Computed values

[DFT (r2SCAN)] Ti impurity at the Σ9 (221)[1-10] symmetric tilt grain boundary in face-centered cubic Rh, most compressed Rh substitutional site, solute coverage 1/0.87 nm⁻² (remark: this method missed its lab check): segregation energy from a substitutional site in bulk Rh (negative if bound) = 0.04 eV